| Compound | Space group | Case | Functional | Remark | Result |
|---|---|---|---|---|---|
| MgZn3O4 | P3m1 | -1% uniaxial strain along [0001] | rigid-ion Morse (force field) | - | energy difference ΔE with respect to the unstrained lattice 0.281 meV/atom; tension-positive uniaxial stress -0.740 GPa |
| Al4PSbAs2 | I-4 | +2.4% biaxial strain in the (001) plane, other dimensions held | GGA-PBEsol | - | energy difference ΔE with respect to the unstrained lattice 12.51 meV/atom; ⟨σ_∥⟩ (tension positive) 3.402 GPa |
| SnGeSb4Te8 | - | sheet, -0.8% uniaxial strain in its plane, at right angles to a shortest lattice vector | GGA-PBE | - | energy difference ΔE with respect to the unstrained lattice 0.362 meV/atom; σ_2D (uniaxial, tensile positive) -0.604 N/m |
| cinnabar-type mercury(II) oxide | - | +1.5% [1-100] uniaxial strain | MACE-MPA-0+D3(BJ) (machine-learned potential) | - | energy difference ΔE with respect to the unstrained lattice 0.554 meV/atom; tension-positive uniaxial stress 0.699 GPa |
| SnSi2 | Imm2 | +2.25% shear, axes [010] and [001] | GFN1-xTB (tight binding) | - | energy difference ΔE with respect to the unstrained lattice 1.479 meV/atom; τ_shear 0.839 GPa |
| cubic cesium lead trifluoride | Pm-3m | ε_biax = +1.5% in the (001) plane | GGA-PBEsol | - | energy difference ΔE with respect to the unstrained lattice 1.732 meV/atom; ⟨σ_∥⟩ (tension positive) 1.463 GPa |
| ordered WS1.5Se0.5 | Cm | ε_biax = +1% in the (100) plane | DFT-LDA | doubtful: it includes the strain energy of another functional's geometry | energy difference ΔE with respect to the unstrained lattice 7.757 meV/atom |
| KLaTi2O6 | Amm2 | ε_biax = +1% in the (001) plane | vdW-DF-C09 | - | energy difference ΔE with respect to the unstrained lattice 2.939 meV/atom; ⟨σ_∥⟩ (tension positive) 3.865 GPa |
| FeCoB2 | P2_1/m | +1.2% shear, axes [100] and [010] | MACE-MPA-0 (machine-learned potential) | - | energy difference ΔE with respect to the unstrained lattice 0.766 meV/atom; τ_shear 2.639 GPa |
| TiW | Pm-3m | ε_biax = +0.5% in the (001) plane | PET-OMAD-S (machine-learned potential) | - | energy difference ΔE with respect to the unstrained lattice 0.303 meV/atom; ⟨σ_∥⟩ (tension positive) 0.579 GPa |
| LiAuF6 | R-3 | +0.8% biaxial strain in the (0001) plane | SevenNet-0 (machine-learned potential) | - | energy difference ΔE with respect to the unstrained lattice 0.117 meV/atom; ⟨σ_∥⟩ (tension positive) 0.167 GPa |
| cubic CsO4Cl | - | uniaxial strain ∥ [110]: +1%, transverse dimensions constant | r²SCAN | - | energy difference ΔE with respect to the unstrained lattice -0.192 meV/atom; tension-positive uniaxial stress 0.224 GPa |
| Ba3Si6N2O12 | P-3 | -1% [1-100] uniaxial strain | PET-MAD-S 1.6 (machine-learned potential) | - | energy difference ΔE with respect to the unstrained lattice 0.559 meV/atom; tension-positive uniaxial stress -1.298 GPa |
| La2ScAlO6 | R-3 | +0.5% uniaxial strain along [1-100] | PET-OMat-S (machine-learned potential) | - | energy difference ΔE with respect to the unstrained lattice 0.232 meV/atom; tension-positive uniaxial stress 1.172 GPa |
| HfVS4 | - | sheet, +1.6% uniaxial strain in its plane, at right angles to a shortest lattice vector, other dimensions held | MACE-MPA-0 (machine-learned potential) | - | energy difference ΔE with respect to the unstrained lattice 1.853 meV/atom; σ_2D (uniaxial, tensile positive) 1.052 N/m |
| magnesium germanium nitride | P3m1 | ε_biax = +1.6% in the (0001) plane | PET-MAD-S 1.6 (machine-learned potential) | - | energy difference ΔE with respect to the unstrained lattice 6.106 meV/atom; ⟨σ_∥⟩ (tension positive) 4.952 GPa |
| Co4NiSi10 | I4/mmm | ε_biax = -3% in the (110) plane | PET-OMat-S (machine-learned potential) | - | energy difference ΔE with respect to the unstrained lattice 15.18 meV/atom; ⟨σ_∥⟩ (tension positive) -5.635 GPa |
| RuFe3Si4 | R3 | -1% biaxial strain in the (0001) plane | PET-OMat-S (machine-learned potential) | - | energy difference ΔE with respect to the unstrained lattice 3.111 meV/atom; ⟨σ_∥⟩ (tension positive) -4.343 GPa |
| chalcopyrite CuGaSe2 | I-42d | -1.6% biaxial strain in the (001) plane | GGA-PBEsol | - | energy difference ΔE with respect to the unstrained lattice 3.059 meV/atom; ⟨σ_∥⟩ (tension positive) -1.397 GPa |
| L12 Pt3In | - | ε_biax = +1.6% in the (111) plane, all other strains zero | r²SCAN | doubtful: it includes the strain energy of another functional's geometry | energy difference ΔE with respect to the unstrained lattice -1.406 meV/atom |
| tetragonal BTO | P4mm | uniaxial strain ∥ [001]: +1%, transverse dimensions constant | GGA-PBEsol | - | energy difference ΔE with respect to the unstrained lattice 0.367 meV/atom; tension-positive uniaxial stress 1.264 GPa |
| W3MoS8 | P-6m2 | -4.5% biaxial strain in the (0001) plane, other dimensions held | DFT-LDA | - | energy difference ΔE with respect to the unstrained lattice 77.01 meV/atom; ⟨σ_∥⟩ (tension positive) -17.88 GPa |
| In6PAs5 | P3m1 | ε_biax = +2.4% in the (0001) plane | r²SCAN | - | energy difference ΔE with respect to the unstrained lattice 11.69 meV/atom; ⟨σ_∥⟩ (tension positive) 2.668 GPa |
| Sr3HfZr2O9 | P4/mmm | +2% [001] uniaxial strain | PET-OMat-S (machine-learned potential) | - | energy difference ΔE with respect to the unstrained lattice 4.820 meV/atom; tension-positive uniaxial stress 5.210 GPa |